Calculated properties

r²SCAN run on LaIrSn2 (Cmcm) finished: reflectivity at 450 nm = 39 %, reflectivity at 550 nm = 45 %, reflectivity at 633 nm = 48 %, reflectivity at 650 nm = 47 %
r²SCAN run on LaGa2Al6 (P4/mmm) finished: reflectivity at 450 nm = 76 %, reflectivity at 550 nm = 74 %, reflectivity at 633 nm = 75 %, reflectivity at 650 nm = 75 %
r²SCAN run on Y3ScZn4 (R-3m) finished: reflectivity at 450 nm = 47 %, reflectivity at 550 nm = 48 %, reflectivity at 633 nm = 50 %, reflectivity at 650 nm = 50 %
r²SCAN run on YRh4Al3 (R-3m) finished: reflectivity at 450 nm = 47 %, reflectivity at 550 nm = 51 %, reflectivity at 633 nm = 52 %, reflectivity at 650 nm = 54 %
r²SCAN run on ScIr4Zn8 (I4/mmm) finished: reflectivity at 450 nm = 42 %, reflectivity at 550 nm = 36 %, reflectivity at 633 nm = 48 %, reflectivity at 650 nm = 52 %
r²SCAN run on PuSF (P4/nmm) finished: reflectivity at 450 nm = 19 %, reflectivity at 550 nm = 18 %, reflectivity at 633 nm = 18 %, reflectivity at 650 nm = 17 %
r²SCAN run on W6B4C (Pbam) finished: reflectivity at 450 nm = 57 %, reflectivity at 550 nm = 60 %, reflectivity at 633 nm = 62 %, reflectivity at 650 nm = 62 %
r²SCAN run on La2Rh3PtGa4 (P-4m2) finished: reflectivity at 450 nm = 54 %, reflectivity at 550 nm = 54 %, reflectivity at 633 nm = 48 %, reflectivity at 650 nm = 49 %
r²SCAN run on Cu2RhGe (Fmmm) finished: reflectivity at 450 nm = 50 %, reflectivity at 550 nm = 52 %, reflectivity at 633 nm = 53 %, reflectivity at 650 nm = 52 %
r²SCAN run on Hf2Ti3TaN6 (C2/m) finished: reflectivity at 450 nm = 55 %, reflectivity at 550 nm = 80 %, reflectivity at 633 nm = 87 %, reflectivity at 650 nm = 88 %
r²SCAN run on YNiRhGa2 (P4/nmm) finished: reflectivity at 450 nm = 52 %, reflectivity at 550 nm = 56 %, reflectivity at 633 nm = 61 %, reflectivity at 650 nm = 61 %
r²SCAN run on Sc2Pd4ZnSn (R-3m) finished: reflectivity at 450 nm = 36 %, reflectivity at 550 nm = 32 %, reflectivity at 633 nm = 54 %, reflectivity at 650 nm = 58 %
r²SCAN run on Cu2Au4Zn3 (C2/m) finished: reflectivity at 450 nm = 53 %, reflectivity at 550 nm = 67 %, reflectivity at 633 nm = 82 %, reflectivity at 650 nm = 84 %
r²SCAN run on NbWMo14 (P4/mmm) finished: reflectivity at 450 nm = 60 %, reflectivity at 550 nm = 59 %, reflectivity at 633 nm = 61 %, reflectivity at 650 nm = 61 %
r2SCAN+rVV10 run on Rb3Ag2Br7 (I4/mmm) finished: reflectivity at 450 nm = 1 %, reflectivity at 550 nm = 5 %, reflectivity at 633 nm = 19 %, reflectivity at 650 nm = 26 %
r²SCAN run on YScMg2 (P4/mmm) finished: reflectivity at 450 nm = 57 %, reflectivity at 550 nm = 53 %, reflectivity at 633 nm = 56 %, reflectivity at 650 nm = 56 %
r²SCAN run on Sc3FePd2 (P4/mmm) finished: reflectivity at 450 nm = 40 %, reflectivity at 550 nm = 46 %, reflectivity at 633 nm = 55 %, reflectivity at 650 nm = 58 %
r²SCAN run on Ti2MnPtC (P4/mmm) finished: reflectivity at 450 nm = 45 %, reflectivity at 550 nm = 50 %, reflectivity at 633 nm = 45 %, reflectivity at 650 nm = 45 %
r²SCAN run on Mg4Pd3Pt2 (P-3m1) finished: reflectivity at 450 nm = 54 %, reflectivity at 550 nm = 63 %, reflectivity at 633 nm = 64 %, reflectivity at 650 nm = 65 %
r²SCAN run on BaIrIn5 (P4/mmm) finished: reflectivity at 450 nm = 53 %, reflectivity at 550 nm = 63 %, reflectivity at 633 nm = 67 %, reflectivity at 650 nm = 67 %
r²SCAN run on Y2Mg3Cu (P63/mmc) finished: reflectivity at 450 nm = 49 %, reflectivity at 550 nm = 47 %, reflectivity at 633 nm = 60 %, reflectivity at 650 nm = 62 %
r²SCAN run on Hf3ZrAs4 (P3m1) finished: reflectivity at 450 nm = 38 %, reflectivity at 550 nm = 49 %, reflectivity at 633 nm = 54 %, reflectivity at 650 nm = 54 %
r²SCAN run on Ca2Cu4ZnSi3 (P-4m2) finished: reflectivity at 450 nm = 52 %, reflectivity at 550 nm = 54 %, reflectivity at 633 nm = 62 %, reflectivity at 650 nm = 63 %
r²SCAN run on AlTa7N8 (Fm-3m) finished: reflectivity at 450 nm = 74 %, reflectivity at 550 nm = 81 %, reflectivity at 633 nm = 84 %, reflectivity at 650 nm = 84 %
r²SCAN run on Sr2PdPt3Ga4 (P-4m2) finished: reflectivity at 450 nm = 54 %, reflectivity at 550 nm = 63 %, reflectivity at 633 nm = 65 %, reflectivity at 650 nm = 64 %
r²SCAN run on CeLu3Ru3 (R3m) finished: reflectivity at 450 nm = 51 %, reflectivity at 550 nm = 54 %, reflectivity at 633 nm = 54 %, reflectivity at 650 nm = 54 %
r²SCAN run on Ba3Zr2O6 (I4/mmm) finished: reflectivity at 450 nm = 12 %, reflectivity at 550 nm = 12 %, reflectivity at 633 nm = 10 %, reflectivity at 650 nm = 10 %
r²SCAN run on Pd6Al2P (P-62m) finished: reflectivity at 450 nm = 52 %, reflectivity at 550 nm = 61 %, reflectivity at 633 nm = 53 %, reflectivity at 650 nm = 51 %
r2SCAN+rVV10 run on RbLuCuSe3 (Cmcm) finished: reflectivity at 450 nm = 15 %, reflectivity at 550 nm = 12 %, reflectivity at 633 nm = 12 %, reflectivity at 650 nm = 11 %
r²SCAN run on Rh4Pt3Cu (C2/m) finished: reflectivity at 450 nm = 73 %, reflectivity at 550 nm = 77 %, reflectivity at 633 nm = 79 %, reflectivity at 650 nm = 79 %
r²SCAN run on PdPt9Zn2 (P4/mmm) finished: reflectivity at 450 nm = 62 %, reflectivity at 550 nm = 71 %, reflectivity at 633 nm = 74 %, reflectivity at 650 nm = 74 %
r²SCAN run on La2Rh2Sn3 (C2/m) finished: reflectivity at 450 nm = 47 %, reflectivity at 550 nm = 51 %, reflectivity at 633 nm = 51 %, reflectivity at 650 nm = 51 %